Simulation summary

La$_{2}$FeTiPN$_{3}$ [P4/nmm]; r²SCAN; maximum atomic magnetic moment μ$_{max}$: 2.61 μ_B; net magnetization: 0.00 T; E(lowest non-FM order) − E(FM): -313 meV per magnetic atom
Sr5Bi6NiO12Br6 [Amm2]; HSE; calculated smallest valence-to-conduction band separation at the same k-point: 3.34 eV
YAl2Si2 [P-3m1]; r²SCAN; bulk modulus B$_{0}$: 83 GPa
Y$_{2}$Ti$_{2}$Si$_{3}$ [P2$_{1}$/m]; r²SCAN; density: 4.20 g cm⁻³; energy relative to competing phases: 261 meV per atom; cohesive energy per atom: 5.10 eV/atom; DOS(E$_{F}$): 0.46 per eV per atom
IrCu$_{2}$Ag [P4/nmm]; r²SCAN; density: 13.04 g cm⁻³; energy relative to competing phases: 48 meV per atom; cohesive energy per atom: 4.40 eV/atom; DOS(E$_{F}$): 0.41 per eV per atom
GeMo$_{2}$N$_{4}$ [Cm]; r²SCAN; calculated smallest valence-to-conduction band separation at the same k-point: 0.10 eV
Sc$_{2}$Hf$_{2}$Fe$_{5}$Co$_{3}$ [P-6m2], (10-12) face; r²SCAN; surface energy γ: 2.37 J/m2
TiCo2Be [Fm-3m]; GGA-PBEsol; density: 6.90 g cm⁻³; energy relative to competing phases: -66 meV per atom; DOS(E$_{F}$): 0.13 per eV per atom